We ran DFT-PBEsol on the band of the up-and-down vibration of H bonded to three Ru (one mode per cell) at the reacting site after the step RuCp2 → C10H9Ru* + H* (RuCp2 dissociates at a C-H bond of a ring) on adsorbate-free Ru(0001) (cell area 1.0 nm²) (remark: such values missed their lab check in r2SCAN+rVV10; the product may have lower forms) and found that its harmonic wavenumber is 1157 cm-1. We ran HSE06 at r2SCAN's lattice on Si on Hf's site next to Ti on Hf's site in HfO2 (Pca21) (charge 0, C1 symmetry, local vibrational mode: the only one, mostly of atoms other than the defect's Si) (remark: its lab check passed, but had no case like this; may lie within the host's longitudinal optical band) and found that its harmonic wavenumber is 823 cm-1. We ran DFT-PBEsol on the band of the bend of OH bonded to Si (mixed with the Si-O stretch of OH bonded to Si; the lower in wavenumber of 2 such; one mode per cell) at the reacting site before the step O-H* + O-SiH3* → (O)2SiH2* + H2 (earlier: SiH3(NiPr2) binds at O-H and loses NiPr2 as HNiPr2) on amorphous SiO2 with 4.1 OH per nm² (1.5 nm² cell) (remark: such values missed their lab check in r2SCAN+rVV10; one small patch, and a learned potential made the glass) and found that its harmonic wavenumber is 980 cm-1. We ran r2SCAN+rVV10 on the band of the antisymmetric C-H stretch of CH3 bonded to C (2 modes per cell) at the reacting site after the step N-Hf(NH2)(NEtMe)2* + NH3 → N-Hf(NH2)2(NEtMe)* + HNEtMe (earlier: Hf(NEtMe)4 binds at N-H and loses NEtMe as HNEtMe, then NH3 replaces the grafted group's NEtMe with NH2, releasing HNEtMe) on β-Si3N4(0001) with 6.0 NH2 and 6.0 NH per nm² (1.5 nm² cell) (remark: such values missed their lab check in r2SCAN+rVV10; the product may have lower forms) and found that its harmonic wavenumber (intensity-weighted mean) is 3090 cm-1, its anharmonic wavenumber (Morse estimate) is 2963 cm-1 and its harmonic wavenumber with D in place of H is 2288 cm-1. We ran r2SCAN+rVV10 on the band of the bend of NH bonded to C and two Mo (mixed with the bend of CH bonded to two C and Mo; the 3rd highest in wavenumber of 3 such; one mode per cell) at the reacting site after the step aniline → NHPh* + H* (aniline dissociates at a bond to H) on bare Mo(110) (1.1 nm² cell) (remark: such values missed their lab check in r2SCAN+rVV10; the product may have lower forms) and found that its harmonic wavenumber is 727 cm-1. We ran HSE06-D3(BJ) on the band of the symmetric Si-C stretch of CH3 bonded to Si (one mode per cell) at the reacting site after the step O-H* + SiMe3Cl → O-SiMe3* + HCl on hydroxylated α-Al2O3(0001), with 15.3 bridging OH per nm² (1.4 nm² cell) (remark: such values missed their lab check in r2SCAN+rVV10; the product may have lower forms; less sure, as it couples to atoms that were held) and found that its harmonic wavenumber is 649 cm-1. We ran PBEsol at r2SCAN's lattice on a substitutional P impurity at the N site adjacent to Be in an interstitial position in wurtzite gallium(III) nitride (charge +2, Cs symmetry, local vibrational mode: the highest of 6) and found that its harmonic wavenumber is 763 cm-1. When Mg on In's site next to Si on In's site in zinc-blende InP (F-43m) (charge 0, Cs symmetry, local vibrational mode: the 2nd highest of 12 found about its light atoms) is calculated with DFT-r2SCAN (remark: further local modes may be missing), the harmonic wavenumber is 408 cm-1, the harmonic wavenumber (64-site cell, one k-point) is 409 cm-1 and the harmonic wavenumber (³⁰Si in place of ²⁸Si at the defect's Si) is 400 cm-1.